Within r2SCAN+U, MnSO4·H2O (C2/c) is found to have a conduction-band effective mass of 0.52 m_e.

Within r²SCAN, Ca2LaSn (P4/mmm) is found to have a reflectance at 450 nm of 46 %, a reflectance at 550 nm of 48 %, a reflectance at 633 nm of 47 % and a reflectance at 650 nm of 47 %.